Computed values

Task: estimate the HSE06, as a correction to r2SCAN+rVV10 result for the (010) surface of CsPrCdTe3 in Cmcm (remark: 4f levels left out).
Answer: HSE06 ionization potential 3.29 eV and electron affinity χ of the lowest-energy surface calculated with HSE06 1.31 eV

Q: What does G0W0 with spin-orbit coupling give for orthorhombic ordered Hg0.25Zn0.75Se in Pmn21?
A: The theoretical bandgap energy is 1.79 eV.

Q: What does DFT-r2SCAN give for orthorhombic BaPd2In3 in Cmcm?
A: The compression modulus is 66 GPa.

Task: estimate the DFT-r2SCAN result for the (21-30) surface of TlMo3Se3 in P63/m.
Answer: surface formation energy 0.17 J/m^2

Task: estimate the DFT-PBEsol result for interstitial B in ZrTi4N6 in Cmcm.
Answer: binding energy E_b of one inserted B atom 0.91 eV, effective volume of one added boron atom 1.4 Å³ and total magnetic moment of the cell with one extra B atom relative to the pristine cell 0.00 Bohr magnetons

Q: What does r2SCAN+rVV10 give for orthorhombic Ti5As3 in Pnma?
A: The net spin moment is 0.00 Bohr magnetons per atom.

Task: estimate the DFT-r2SCAN result for hexagonal Zr2Mn3Os in P63/mmc.
Answer: net spin moment 0.00 Bohr magnetons per atom

Task: estimate the DD-RSH-CAM with spin-orbit coupling result for tetragonal Ag2AlBS4 in I-4.
Answer: theoretical lowest direct band-to-band transition energy minus band gap in DD-RSH-CAM 0.19 eV

Q: What does HSE06 (on a learned potential's structures, which DFT didn't relax again where its forces were small, with any size correction from that potential's own relaxations, and in HSE06's lattice) give for tetragonal Sr3Ga2O6 in I4/mmm?
A: The HSE06 migration barrier of interstitial Cu along the lowest-energy path is 0.356 eV.

Task: estimate the r2SCAN+rVV10 result for orthorhombic Zr3SiO in Cmcm.
Answer: net spin moment 0.00 Bohr magnetons per atom

Task: estimate the an optimally tuned hybrid (PBE-based, with a spin-orbit correction) result for cubic BaZrO3 in Pm-3m.
Answer: theoretical smallest vertical gap minus fundamental gap at the optimally tuned hybrid level 0.23 eV

Q: What does DFT-HSE06 give for orthorhombic BaZn2O3 in Cmc21?
A: The theoretical minimum direct band gap is 3.58 eV.

Q: What does DFT-r2SCAN give for rhombohedral La2Hg3O6 in R-3c?
A: The density is 6.25 g/cm3, the formation energy with respect to competing phases is 53 meV per atom and the cohesive energy of the solid is 4.28 eV atom⁻¹.

Task: estimate the the study of doping limits (r2SCAN, against HSE06's band edges) result for monoclinic Cu2MgIn2S5 in Cm.
Answer: upper limit of the Fermi level under n-type doping, measured down from the CBM 0.16 eV, E_F − E_V at the p-type doping limit 0.15 eV and doping limit (lesser of n-type and p-type) 0.15 eV

Task: estimate the DFT-HSE06 result for rhombohedral Zr8V15O52(AsO4) in R3.
Answer: theoretical bandgap energy 4.09 eV

Q: What does DFT-r2SCAN give for the rhombohedral ZrNbC2 (10-14) surface in R-3m?
A: The electron work function is 3.53 eV.